First-principles data

formula	case	functional	remark	segregation energy relative to the most stable bulk Ru site (negative = bound) [eV]
interstitial-site C at the 64° asymmetric boundary joining (8 -9 1 12) and (3 2 -5 -18) grain surfaces in Ru (hcp)	106 sites prescreened with a machine-learned potential, this one at rank 1 from the most stable, 0.8 solute atoms per square nanometre	r2SCAN	not checked against measurements	-1.63